Task: estimate the HSE result for a substitutional sulfur impurity at the bromine site in a sheet of Sr₂SeBr₂ (substitution level 1/14) (remark: doubtful).
Answer: electron affinity 5.7 eV